Computed values

α-Al₂O₃, Nb-for-Al substitution, spin magnetic moments of 0 and 1 μB in charge states +2 and +1, respectively / HISS (remark: such barriers missed their lab check, and real ones can be far lower) / classical hole trapping barrier from configuration-coordinate potential energy curves, defect charge +1 before capture: 1.60 eV / E_b (Marcus), hole capture, q = +1: 1.36 eV
4H-SiC [P6₃mc], Cl-F pair (Cl_C–Fᵢ), at the h site of C, total magnetic moment 0 μ_B for q = 0 and 1 μ_B for q = -1, metastable configuration for q = 0 / HISS (remark: a lower electronic state was found; such barriers missed their lab check, and real ones can be far lower) / classical barrier to electron trapping by the defect in charge state 0, from configuration-coordinate curves: 0.02 eV / Marcus electron-capture barrier, q = 0: 0.02 eV
beta-Ga₂O₃ [C2/m], Sn-vacancy pair (Sn_Ga–v_O), Ga site of CN 6 (mean Ga–O 2.00 Å) plus O site of CN 4 (mean O–Ga 2.01 Å), net spin 1 μB at charge +2, 0 μB at charge +1, metastable at charges +2 and +1 / HSE06 (remark: one charge is never the lowest (negative U); the pair isn't bound at some charges; from an extrapolated curve; such barriers missed their lab check, and real ones can be far lower) / classical barrier to electron trapping by the defect in charge state +2, from configuration-coordinate curves: 0.09 eV
rutile TiO2 [P42/mnm], Mo on Ti's site, net spin 2 μB at charge 0 and 3 μB at charge -1, in a metastable form at charge 0 / DD-r²SCAN (remark: the carrier changes its orbital on the way; depends on the cell's size; from an extrapolated curve; such barriers missed their lab check, and real ones can be far lower) / classical barrier to electron trapping by the defect in charge state 0, from configuration-coordinate curves: 0.00 eV
monoclinic ZrO2 [P21/c], Pd on Zr's site, net spin 0 μB at charge 0 and 1 μB at charge -1 / DD-r²SCAN (remark: from an extrapolated curve; such barriers missed their lab check, and real ones can be far lower) / classical barrier to electron trapping by the defect in charge state 0, from configuration-coordinate curves: 1.09 eV
HfZrO₄ [Pc], F-H pair (F_O–Hᵢ), O site, CN = 1 Hf + 2 Zr, ⟨d⟩ = 2.11 Å, M = 1 μB (q = -1) and 0 μB (q = -2) / DD-r²SCAN (remark: one charge is never the lowest (negative U); one vibration describes it poorly; such barriers missed their lab check, and real ones can be far lower) / classical barrier to electron trapping by the defect in charge state -1, from configuration-coordinate curves: 0.46 eV
wurtzite GaN [P63mc], P on N's site next to interstitial F, net spin 0 μB at charge +3 and 1 μB at charge +2, in a metastable form at charge +3 / r2SCAN (remark: it has rearranged away from the named sites; one charge is never the lowest (negative U); one charge would lose its carrier to a band; from an extrapolated curve; such barriers missed their lab check, and real ones can be far lower) / classical barrier to electron trapping by the defect in charge state +3, from configuration-coordinate curves: 1.38 eV
diamond cubic Si, Bi-Sb pair (Bi_Si–Sb_Si), spin magnetic moments of 1 and 0 μB in charge states +1 and 0, respectively / HSE06 (remark: it has rearranged away from the named sites; the pair isn't bound at some charges; one vibration describes it poorly; such barriers missed their lab check, and real ones can be far lower) / classical hole trapping barrier from configuration-coordinate potential energy curves, defect charge 0 before capture: 0.57 eV